Simulation summary

When BaCaSn (Pnma) is calculated with optB86b-vdW, the magnetic moment per atom is 0.00 μB per atom.
We ran r2SCAN on KPdP (P21/c) and found that its magnetic moment per atom is 0.00 μB per atom.
When rock salt stannous selenide is calculated with r2SCAN+rVV10, the magnetic moment per atom is 0.00 μB per atom.
We ran r2SCAN on CrNi6Sn (P4/mmm) and found that its magnetic moment per atom is 0.27 μB per atom.
We ran revTPSS on LaMg4Cu (P-62m) and found that its magnetic moment per atom is 0.00 μB per atom.
When BaTi2Nb2O6 (I4/mmm) is calculated with HSE06, the magnetic moment per atom is 0.00 μB per atom.
When La3HfSb5 (P63/mcm) is calculated with r2SCAN, the magnetic moment per atom is 0.00 μB per atom.
When Cd3I2 (C2/m) is calculated with r2SCAN+D4, the magnetic moment per atom is 0.00 μB per atom.
When Ca4Bi2O (I4/mmm) is calculated with r2SCAN+rVV10, the magnetic moment per atom is 0.00 μB per atom.
When KLiZnO2 (C2/m) is calculated with HSE06, the magnetic moment per atom is 0.00 μB per atom.
We ran r2SCAN on LaMnFeGe2 (I-4m2) and found that its magnetic moment per atom is 0.00 μB per atom.
When Sr2Ca2P2O (I4/mmm) is calculated with r2SCAN, the magnetic moment per atom is 0.00 μB per atom.
We ran r2SCAN0 on In4SnSe4 (Pa-3) and found that its magnetic moment per atom is 0.00 μB per atom.
We ran r2SCAN on Ba2Ca(BO3)2 (C2/m) and found that its magnetic moment per atom is 0.00 μB per atom.
When ScRhTe (F-43m) is calculated with r2SCANh, the magnetic moment per atom is 0.00 μB per atom.
We ran r2SCAN+rVV10 on MgPd2 (Pnma) and found that its magnetic moment per atom is 0.00 μB per atom.